Calculated properties

crystal, space group, case, method, result, measured
Ti₄N, "Cmmm, orthorhombic", "N-site O (ON), site fraction 1/6", r2SCAN, density of states N(E) averaged over approximately EF ± 0.4 eV 0.723 states/eV per atom, -
Sn₃In₅Au₄, "I4̄2m, tetragonal", -, r2SCAN, density of states N(E) averaged over approximately EF ± 0.4 eV 0.332 states/eV per atom, -
Sn₄IrPt₃La₂, "C222, orthorhombic", -, r²SCAN+SOC, density of states N(E) averaged over approximately EF ± 0.4 eV 0.546 states/eV per atom, -
Sn₃In₂AlIr₄, "P2/m, monoclinic", -, PBEsol+SOC, density of states N(E) averaged over approximately EF ± 0.4 eV 0.380 states/eV per atom, -
Y₄C₂Te, "P2₁/m, monoclinic", -, vdW-DF2, density of states N(E) averaged over approximately EF ± 0.4 eV 0.508 states/eV per atom, -
La5In3, C2/c, "neutral La-on-In antisite (next to 2 In and 8 La), 32-atom cell", HSE12s, density of states N(E) averaged over approximately EF ± 0.4 eV 0.865 states/eV per atom, -
Ir₇Mo, "Fm3̄m, cubic", "neutral Mo on the Ir site (MoIr) (next to 12 Ir), simulation box of 32 atoms", SCAN, density of states N(E) averaged over approximately EF ± 0.4 eV 0.744 states/eV per atom, -
AuV₄SiC₂, "P6̄m2, hexagonal", "neutral Si on the Au site (Si_Au), simulation box of 32 atoms", PBEsol, density of states N(E) averaged over approximately EF ± 0.4 eV 0.713 states/eV per atom, -
Cu₂SrO₃, "Cmmm, orthorhombic", "O-site Se (SeO) (6-fold site), site fraction 1/18", HSE06, density of states N(E) averaged over approximately EF ± 0.4 eV 0.220 states/eV per atom, -
CoFe₃N₄, "P4̄3m, cubic", -, TM, density of states N(E) averaged over approximately EF ± 0.4 eV 0.565 states/eV per atom; enthalpy of mixing ΔH_mix from the F4̄3m end members CoN and FeN -19.47 meV atom⁻¹, -
Mg3FeAl9Si5, P-62m, "Zn substituting for Al (3-fold site), 1 in 18", vdW-DF3-opt1, density of states N(E) averaged over approximately EF ± 0.4 eV 0.231 states/eV per atom, -
AgAu₂Pd₆, "C2/m, monoclinic", "neutral Ag vacancy (VAg), simulation box of 36 atoms", HSEsol, density of states N(E) averaged over approximately EF ± 0.4 eV 0.746 states/eV per atom, -
Y₈PSe₄S₃, "R3̄m, rhombohedral", "neutral S vacancy (VS), simulation box of 32 atoms", HSE06, density of states N(E) averaged over approximately EF ± 0.4 eV 0.350 states/eV per atom, -
In₄N₃As, "Cm, monoclinic", "In-site Al (AlIn) (next to 4 N), site fraction 1/16", r²SCAN+SOC, density of states N(E) averaged over approximately EF ± 0.4 eV 0.080 states/eV per atom, -
mitrofanovite Pt₃Te₄, "R3̄m, rhombohedral", "Pt-site Ir (IrPt) (next to 3 Pt and 3 Te), site fraction 1/12", PBEsol, density of states N(E) averaged over approximately EF ± 0.4 eV 0.353 states/eV per atom, -
Cd₆Fe, "Cmcm, orthorhombic", -, PBEsol, density of states N(E) averaged over approximately EF ± 0.4 eV 0.599 states/eV per atom; spin polarization near the Fermi level -49.45 %; largest on-site spin moment 2.224 Bohr magnetons, -
Fe3CoP4, Pm, "neutral P vacancy (site 3 of 4), 32-atom cell", PBEsol, density of states N(E) averaged over approximately EF ± 0.4 eV 0.667 states/eV per atom; spin polarization near the Fermi level -27.38 %; cell spin magnetic moment 5.503 Bohr magnetons; largest on-site spin moment 1.465 Bohr magnetons, -
ordered Sn₀.₆Si₀.₄, "Cm, monoclinic", "Si-site Ge (GeSi) (next to 1 Si and 3 Sn), site fraction 1/12", MVS, density of states N(E) averaged over approximately EF ± 0.4 eV 0.046 states/eV per atom, -
ZrNbW4, F-43m, "Ta substituting for Zr, 1 in 4", HSE06, density of states N(E) averaged over approximately EF ± 0.4 eV 0.444 states/eV per atom, -
InAg₃Mg₄, "P4/mmm, tetragonal", -, OFR2, density of states N(E) averaged over approximately EF ± 0.4 eV 0.272 states/eV per atom, -
Zn₅Y₂Si, "P2₁/m, monoclinic", -, HSE06, density of states N(E) averaged over approximately EF ± 0.4 eV 0.293 states/eV per atom, -
Mo₂VNb, "Fm3̄m, cubic", "neutral Mo on the Nb site (Mo_Nb), simulation box of 32 atoms", MS1, density of states N(E) averaged over approximately EF ± 0.4 eV 0.675 states/eV per atom, -
La2Rh3Zn, R-3m, "neutral Zn-on-Rh antisite, 24-atom cell", HSE03, density of states N(E) averaged over approximately EF ± 0.4 eV 0.370 states/eV per atom, -
Mo₄Nb₃, "R3m, rhombohedral", "neutral Mo vacancy (VMo) (next to 7 Mo and 7 Nb), simulation box of 28 atoms", r2SCAN, density of states N(E) averaged over approximately EF ± 0.4 eV 0.756 states/eV per atom, -
Hf3V2Ge3, P63/mcm, "Ta substituting for Hf, 1 in 12", HSE12s, density of states N(E) averaged over approximately EF ± 0.4 eV 0.388 states/eV per atom, -
Zr2Rh2In, P4/mbm, "neutral Rh-on-In antisite, 30-atom cell", PBEsol, density of states N(E) averaged over approximately EF ± 0.4 eV 0.676 states/eV per atom, -
MnAl, Pm-3m, -, r²SCAN-L, density of states N(E) averaged over approximately EF ± 0.4 eV 0.939 states/eV per atom; spin polarization near the Fermi level -72.09 %; largest on-site spin moment 1.962 Bohr magnetons, "MnAl (τ, P4/mmm): ordered moment 1.94 μB (for Mn)"
Ru2Al3, I4/mmm, "Ni substituting for Al (next to 9 Al and 5 Ru), 1 in 27", HSE06, density of states N(E) averaged over approximately EF ± 0.4 eV 0.235 states/eV per atom, -
MgLa2MnC, P4/mmm, "N substituting for C, 1 in 6", BEEF-vdW, density of states N(E) averaged over approximately EF ± 0.4 eV 0.875 states/eV per atom; spin polarization near the Fermi level -13.85 %; cell spin magnetic moment 11.65 Bohr magnetons; largest on-site spin moment 2.921 Bohr magnetons, -
CoRu₅MoW, "Amm2, orthorhombic", -, HSE06, density of states N(E) averaged over approximately EF ± 0.4 eV 0.585 states/eV per atom, -
ZrCo₂Si₂, "I4/mmm, tetragonal", -, r²SCAN+rVV10, density of states N(E) averaged over approximately EF ± 0.4 eV 0.491 states/eV per atom, -
RhSc₃, "Pnma, orthorhombic", "Sc-site Lu (LuSc) (12-fold site), site fraction 1/24", PBEsol, density of states N(E) averaged over approximately EF ± 0.4 eV 1.056 states/eV per atom, -